A (100) slab of Mg$_{2}$AuGaSe$_{4}$ in I$\bar{4}$2m, No. 121 (slab thickness = 8.9 Å) was studied in PET-OMat-S (machine-learned potential), where its surface formation energy equals 0.50 J/m².
A (11$\bar{2}$0) slab of Pb$_{4}$CdSTe$_{4}$ in R$\bar{3}$m, No. 166 (slab thickness = 8.8 Å) was studied in DFT (r2SCAN), where its surface formation energy equals 0.20 J/m².
Within hybrid DFT (HSE06), a (100) slab of Hf$_{2}$CoGe$_{2}$ in P4/mbm, No. 127 (slab thickness = 6.2 Å) (remark: doubtful: it includes the strain energy of another functional's geometry) is found to have a surface formation energy of 1.85 J/m².
A (100) slab of Cd$_{4}$HgSeTe$_{4}$ in Imm2, No. 44 (slab thickness = 9.1 Å) was studied in hybrid DFT (HSE06), where its surface formation energy equals 0.20 J/m².
The (100) surface of Na2ZnPH in P21/m (12.0 Å film) was studied in HSE12 (remark: doubtful: it includes the strain energy of another functional's geometry), where its surface formation energy equals 0.28 J/m².
Within DFT-PBEsol, a (100) slab of BeZn$_{3}$S$_{4}$ in I$\bar{4}$2m, No. 121 (slab thickness = 7.8 Å) is found to have a surface formation energy of 1.45 J/m².
Within r2SCAN+SOC, a (100) slab of V$_{7}$Pt in I4/mmm, No. 139 (slab thickness = 4.2 Å) (remark: doubtful: it includes the strain energy of another functional's geometry) is found to have a surface formation energy of 2.78 J/m².
Within DFT (r2SCAN), the (001) surface of RuGa2 in Fddd (8.7 Å film) is found to have a surface formation energy of 1.81 J/m².
Within PET-MAD-S 1.6 (machine-learned potential), a (11$\bar{2}$0) slab of Pt$_{2}$AuCu in P6$_{3}$/mmc, No. 194 (slab thickness = 4.1 Å) is found to have a surface formation energy of 1.84 J/m².
A (010) slab of Fe$_{2}$CoNi$_{3}$ in Cmmm, No. 65 (slab thickness = 10.4 Å) was studied in hybrid DFT (HSE06) (remark: doubtful: it includes the strain energy of another functional's geometry), where its surface formation energy equals 2.36 J/m².
A (11$\bar{2}$0) slab of InAl$_{3}$PAs$_{3}$ in R3m, No. 160 (slab thickness = 8.1 Å) was studied in DFT-PBEsol, where its surface formation energy equals 0.76 J/m².
A (10$\bar{1}$0) slab of Mg$_{2}$Ge in P$\bar{6}$2m, No. 189 (slab thickness = 6.2 Å) was studied in hybrid DFT (HSE06) (remark: doubtful: it includes the strain energy of another functional's geometry), where its surface formation energy equals 0.96 J/m².
Within HSEsol, a (100) slab of Fe$_{2}$Pt$_{3}$ in Fdd2, No. 43 (slab thickness = 9.2 Å) (remark: doubtful: it includes the strain energy of another functional's geometry) is found to have a surface formation energy of 1.64 J/m².
The (010) surface of Ba2SrAg in Pnma (16.6 Å film) was studied in DFT (r2SCAN), where its surface formation energy equals 0.38 J/m².
A (010) slab of MgZnTe$_{2}$ in Pna2$_{1}$, No. 33 (slab thickness = 13.3 Å) was studied in PBEsol+U (remark: doubtful: it includes the strain energy of another functional's geometry), where its surface formation energy equals 0.31 J/m².
A (110) slab of Fe$_{8}$Ir in I4/mmm, No. 139 (slab thickness = 12.1 Å) was studied in DFT (r2SCAN), where its surface formation energy equals 2.61 J/m².
Within DFT-PBEsol, the (10-10) surface of BaCu4As2 in R-3m (3.6 Å film) is found to have a surface formation energy of 1.06 J/m².
Within hybrid DFT (HSE06), a (010) slab of Y$_{6}$PSe$_{3}$S$_{2}$ in C2/m, No. 12 (slab thickness = 5.9 Å) (remark: doubtful: it includes the strain energy of another functional's geometry) is found to have a surface formation energy of 0.97 J/m².
The (110) surface of Ti5NbCo4 in P4/mmm (6.3 Å film) was studied in PET-OMat-S (machine-learned potential), where its surface formation energy equals 1.76 J/m².
A (101) slab of W$_{2}$Co in I4/mcm, No. 140 (slab thickness = 9.2 Å) was studied in SevenNet-l3i5 (machine-learned potential), where its surface formation energy equals 3.97 J/m².
A (110) slab of AuCuF$_{6}$ in P2$_{1}$/c, No. 14 (slab thickness = 8.6 Å) was studied in DFT (r2SCAN), where its surface formation energy equals 0.52 J/m².
A (100) slab of Ba$_{4}$LaO$_{5}$ in I4, No. 79 (slab thickness = 12.8 Å) was studied in WC (remark: doubtful: it includes the strain energy of another functional's geometry), where its surface formation energy equals 0.99 J/m².
Within DFT (r2SCAN), the (11-20) surface of CaHgO2 in P63/mmc (7.1 Å film) is found to have a surface formation energy of 0.67 J/m².
Within PET-MAD-S 1.6 (machine-learned potential), a (110) slab of MgAgSn in F$\bar{4}$3m, No. 216 (slab thickness = 13.7 Å) is found to have a surface formation energy of 0.89 J/m².